Formula & Space group & System & Functional & Remark & Result \\
\hline
NbW & Cmmm & (0 1 0) surface plane, 11.4 Å film & PBE & - & E$_{surf}$ 2.65 J/m2 \\
TiPtSiGe & Pmn2$_1$ & (1 0 0) surface plane, 3.7 Å film & PBE & doubtful: the gap is so narrow that the bands may be crossed or inverted & calculated bandgap 0.08 eV \\
NiFe & C2/m & (100) surface, 8.2 Å film & PBE & - & mean nearest-neighbour (NN) spacing 2.454 Å; separation of the film's two opposite outermost atomic planes 6.092 Å; minimum nearest-neighbour distance 2.451 Å \\
IrPtO$_4$ & P-42$_1$m & - & PBE & - & density of electronic states g(E) within roughly 0.4 eV on either side of the Fermi level 0.545 states/eV per atom \\